Relaxed structures from a DFT study of La at the coincidence interface of Cu(111) with N-terminated TiN(111)

They can include metastable forms and reference structures, such as a clean host or a free molecule. Learned potentials proposed many of the starting structures, and made any amorphous part.

A slab (Cu83LaN36Ti27), relaxed in r2SCAN with the first 30 atoms held:
147
Lattice="7.5849 4.3791 0 -7.5849 4.3791 0 0 0 34.14" pbc="T T F"
Ti -0.851 1.46 12.562
Ti -3.37 2.925 12.562
Ti 1.687 2.925 12.562
Ti -5.908 4.39 12.562
Ti -0.851 4.39 12.562
Ti 4.206 4.39 12.562
Ti -3.38 5.839 12.562
Ti 1.677 5.839 12.562
Ti -0.842 7.304 12.562
N -5.062 2.925 13.506
N -0.005 2.925 13.506
N 5.052 2.925 13.506
N -0.005 0.006 13.638
N -2.534 1.465 13.649
N 2.523 1.465 13.649
N -2.534 4.385 13.638
N 2.523 4.385 13.638
N -0.005 5.844 13.649
Cu -1.256 0.756 15.253
Cu -2.558 2.927 15.253
Cu 2.499 2.927 15.253
Cu -6.316 5.093 15.253
Cu -3.784 5.134 15.253
Cu -1.259 5.093 15.253
Cu 1.273 5.135 15.253
Cu 3.798 5.093 15.253
Cu -0.029 7.306 15.253
Cu -5.062 2.925 15.401
Cu -0.005 2.925 15.401
Cu 5.052 2.925 15.401
La 1.683 2.925 4.875
N 2.485 1.531 6.441
N 0.072 2.925 6.441
N 2.485 4.319 6.441
N 0.014 0.037 6.505
N -2.537 1.471 6.462
N -5.055 2.925 6.463
N 5.015 2.925 6.505
N -2.537 4.379 6.462
N 0.014 5.813 6.505
Ti -1.699 2.925 7.313
Ti -4.214 4.377 7.314
Ti 5.894 4.386 7.326
Ti -1.691 5.843 7.326
Ti 3.371 5.852 7.314
Ti 0.839 7.304 7.327
Ti 0.81 1.417 7.514
Ti 3.422 2.925 7.515
Ti 0.81 4.433 7.514
N -0.856 1.474 8.793
N -3.375 2.925 8.763
N 1.682 2.925 8.848
N -5.893 4.384 8.795
N -0.855 4.376 8.794
N 4.204 4.397 8.794
N -3.381 5.832 8.794
N 1.692 5.845 8.794
N -0.847 7.305 8.806
Ti 2.522 1.467 10.038
Ti -0.002 2.925 10.037
Ti 5.066 2.925 10.017
Ti -2.527 4.395 9.985
Ti 2.522 4.383 10.038
Ti 5.058 5.834 9.985
Ti -0.012 5.857 10.018
Ti 2.512 7.304 9.987
Ti -0.012 8.75 10.017
N 0.836 1.461 11.244
N -1.696 2.924 11.231
N 3.37 2.924 11.244
N -4.215 4.378 11.231
N 0.835 4.388 11.244
N 5.892 4.388 11.242
N -1.692 5.84 11.242
N 3.37 5.85 11.231
N 0.843 7.303 11.241
Cu -0.006 0.006 17.307
Cu -2.533 4.385 17.306
Cu 2.523 4.385 17.307
Cu -1.283 2.196 17.352
Cu 1.265 2.185 17.354
Cu 3.775 2.196 17.354
Cu -5.055 4.397 17.353
Cu 0.002 4.396 17.353
Cu 5.058 4.396 17.354
Cu -1.264 6.564 17.353
Cu 1.246 6.576 17.352
Cu 3.792 6.565 17.353
Cu -2.535 1.468 19.422
Cu -0.007 1.462 19.408
Cu 2.523 1.468 19.425
Cu -6.33 3.661 19.406
Cu -3.792 3.66 19.407
Cu -1.272 3.659 19.407
Cu 1.265 3.658 19.41
Cu 3.783 3.66 19.41
Cu 6.32 3.657 19.407
Cu -2.535 5.842 19.408
Cu -0.004 5.847 19.422
Cu 2.522 5.842 19.408
Cu -1.27 0.737 21.475
Cu 1.258 0.741 21.48
Cu -5.06 2.932 21.466
Cu -2.531 2.929 21.476
Cu -0.002 2.927 21.472
Cu 2.525 2.93 21.486
Cu 5.052 2.928 21.472
Cu -3.794 5.119 21.481
Cu -1.266 5.116 21.475
Cu 1.263 5.118 21.481
Cu 3.786 5.118 21.481
Cu -0.003 7.31 21.476
Cu -0.006 0.012 23.538
Cu -3.798 2.204 23.537
Cu -1.266 2.197 23.536
Cu -5.059 4.398 23.541
Cu -2.527 4.391 23.539
Cu 0.005 4.385 23.541
Cu 5.048 4.386 23.541
Cu -1.266 6.576 23.537
Cu 1.266 6.583 23.537
Cu 1.264 2.203 23.551
Cu 3.789 2.202 23.552
Cu 2.526 4.388 23.553
Cu -2.53 1.469 25.586
Cu 0.008 1.477 25.598
Cu 2.527 1.496 25.637
Cu 1.284 3.65 25.638
Cu 3.771 3.65 25.636
Cu -6.32 3.664 25.588
Cu -3.797 3.663 25.588
Cu -1.262 3.662 25.588
Cu 6.316 3.662 25.587
Cu -0.001 5.848 25.587
Cu 2.527 5.841 25.598
Cu -2.538 5.855 25.598
Cu -1.27 0.739 27.634
Cu 1.248 0.721 27.608
Cu -5.059 2.934 27.637
Cu -2.531 2.931 27.642
Cu -0.026 2.929 27.608
Cu -3.782 5.1 27.61
Cu -1.265 5.119 27.637
Cu 1.251 5.142 27.61
Cu 3.8 5.142 27.607
Cu -2.507 7.308 27.608
Cu -0.003 7.31 27.642
